Computed values

α-cristobalite SiO2(101) with a single-silanol density of 4.9 nm⁻², reaction O-SnBr3* + H2O → O-SnBr2(OH)* + HBr (co-reactant's ligand exchange; following O-H* + SnBr4 → O-SnBr3* + HBr; the grafted Sn is bonded to one O of the surface), in-plane supercell area of 1.63 nm² by transition-state theory on rev-vdW-DF2//r2SCAN+rVV10 (remark: r2SCAN+rVV10 missed its lab check on barriers; the products lie above the transition state) → log10(k_f/s⁻¹) at 300 °C starting from the adsorbed pre-reaction complex 4.0, log10(k_f/s⁻¹) at 400 °C starting from the adsorbed pre-reaction complex 5.2